Q: What does DFT-PBEsol give for Cd5SSeTe3 (space group Cm) (+4.5% biaxial strain in the (001) plane, other dimensions held) (remark: doubtful: two programs disagree under PBEsol)?
A: The energy relative to the unstrained cell is 33.34 meV/atom.

Q: What does SevenNet-0 (machine-learned potential) give for triclinic Ag2BaSe3SnTe (space group P1, #1) (-2% isotropic strain within the (001) plane)?
A: The energy relative to the unstrained cell is 2.390 meV/atom and the mean in-plane stress, positive in tension is -0.637 GPa.

Task: estimate the MACE-MPA-0 (machine-learned potential) result for tetragonal Al3Ir2Mn (space group P4/mmm, #123) (-3.6% isotropic strain within the (110) plane).
Answer: energy relative to the unstrained cell 47.09 meV/atom and mean in-plane stress, positive in tension -17.97 GPa

Q: What does PET-OMat-S (machine-learned potential) give for Cd3Zn4SSe6 (space group Cm) (-0.75% uniaxial strain along [010])?
A: The energy relative to the unstrained cell is 0.256 meV/atom and the uniaxial stress, positive in tension is -0.439 GPa.

Task: estimate the MACE-MPA-0 (machine-learned potential) result for LiNbO3-type O3TiZn (space group R3c, #161) (sheared by +0.75% between the [0001] and [1-100] axes).
Answer: energy relative to the unstrained cell 0.101 meV/atom and shear stress 0.406 GPa

Q: What does DFT-r2SCAN give for TiTaCu5Pt (space group Pmm2) (-2.4% biaxial strain in the (001) plane) (remark: doubtful)?
A: The energy relative to the unstrained cell is 11.57 meV/atom.

Task: estimate the PET-MAD-S 1.6 (machine-learned potential) result for tetragonal MoPd7 (space group I4/mmm, #139) (-2.25% isotropic strain within the (100) plane).
Answer: energy relative to the unstrained cell 11.06 meV/atom and mean in-plane stress, positive in tension -5.633 GPa

Q: What does PET-MAD-S 1.6+D3(BJ) (machine-learned potential) give for rhombohedral At3P (space group R-3, #148) (+1.5% isotropic strain within the (0001) plane) (remark: doubtful: it relaxed to a cell whose proportions differ from the given one's by over 8%)?
A: The energy relative to the unstrained cell is 1.296 meV/atom and the mean in-plane stress, positive in tension is 0.298 GPa.

Q: What does DFT (LDA) give for CrS (space group P63/mmc) (+2.4% biaxial strain in the (0001) plane, other dimensions held)?
A: The energy relative to the unstrained cell is 5.309 meV/atom and the mean in-plane stress, positive in tension is 3.258 GPa.

Task: estimate the DFT-r2SCAN result for orthorhombic IrO4Ru (space group Pmn21, #31) (+2.4% isotropic strain within the (001) plane).
Answer: energy relative to the unstrained cell 12.33 meV/atom and mean in-plane stress, positive in tension 7.902 GPa

Task: estimate the DFT (LDA) result for HfZrI4Cl2 (space group C2) (+2% biaxial strain in the (001) plane).
Answer: energy relative to the unstrained cell 1.410 meV/atom and mean in-plane stress, positive in tension 0.433 GPa

Task: estimate the PET-MAD-S 1.6 (machine-learned potential) result for Mo16AgAu (space group C2/m) (+0.8% uniaxial strain along [100]).
Answer: energy relative to the unstrained cell 0.594 meV/atom and uniaxial stress, positive in tension 1.523 GPa

Task: estimate the DFT-r2SCAN result for cubic AuRh7 (space group Fm-3m, #225) (+2.4% uniaxial deformation along [110], cell otherwise fixed) (remark: doubtful).
Answer: energy relative to the unstrained cell 10.35 meV/atom

Task: estimate the DFT-PBEsol result for orthorhombic ordered LaAu2ZnAl0.5Ga0.5 (space group C222, #21) (sheared by +5.4% between the [100] and [010] axes).
Answer: energy relative to the unstrained cell 5.727 meV/atom and shear stress 1.665 GPa

Q: What does PET-OMAD-S (machine-learned potential) give for rhombohedral In4Se8Sn (space group R3m, #160) (ε_[1-100] = +1.5%, uniaxial)?
A: The energy relative to the unstrained cell is 0.542 meV/atom and the uniaxial stress, positive in tension is 0.473 GPa.

Q: What does DFT-PBEsol give for scheelite-type LuVO4 (space group I41/a) (-2.4% biaxial strain in the (110) plane)?
A: The energy relative to the unstrained cell is 8.825 meV/atom and the mean in-plane stress, positive in tension is -4.825 GPa.

Task: estimate the PET-OMAD-S (machine-learned potential) result for cubic Nb3Ru (space group Pm-3n, #223) (ε_[111] = +1%, uniaxial).
Answer: energy relative to the unstrained cell 0.831 meV/atom and uniaxial stress, positive in tension 1.594 GPa

Q: What does SevenNet-l3i5 (machine-learned potential) give for NaBaVF6 (space group P312) (+1% biaxial strain in the (0001) plane, other dimensions held)?
A: The energy relative to the unstrained cell is 1.078 meV/atom and the mean in-plane stress, positive in tension is 0.981 GPa.

Task: estimate the MACE-MPA-0 (machine-learned potential) result for monoclinic AlCuPt2 (space group P2/m, #10) (ε_[001] = -2%, uniaxial).
Answer: energy relative to the unstrained cell 2.599 meV/atom and uniaxial stress, positive in tension -2.777 GPa

Task: estimate the PET-MAD-S 1.6 (machine-learned potential) result for tetragonal AlAu2GaY (space group P4/nmm, #129) (+0.8% isotropic strain within the (001) plane).
Answer: energy relative to the unstrained cell 0.803 meV/atom and mean in-plane stress, positive in tension 0.837 GPa

Task: estimate the DFT-PBEsol result for Si (space group Pm-3m) (+2.25% biaxial strain in the (001) plane, other dimensions held) (remark: doubtful: the k-mesh, or the interpolation on it, may be too coarse).
Answer: energy relative to the unstrained cell 15.20 meV/atom and mean in-plane stress, positive in tension 5.823 GPa

Task: estimate the MACE-MPA-0 (machine-learned potential) result for trigonal GaNi4SbZr2 (space group P-3m1, #164) (ε_[1-100] = -1%, uniaxial).
Answer: energy relative to the unstrained cell 0.906 meV/atom and uniaxial stress, positive in tension -1.904 GPa

Task: estimate the DFT-r2SCAN result for orthorhombic AuNi2Pt2Sc (space group Imm2, #44) (biaxially strained by +2.4% in the (001) plane, cell otherwise fixed) (remark: doubtful).
Answer: energy relative to the unstrained cell 21.39 meV/atom

Q: What does DFT-PBEsol give for rhombohedral MgPb3Se4 (space group R-3m, #166) (+1.5% uniaxial deformation along [1-100], cell otherwise fixed)?
A: The energy relative to the unstrained cell is 1.526 meV/atom and the uniaxial stress, positive in tension is 1.255 GPa.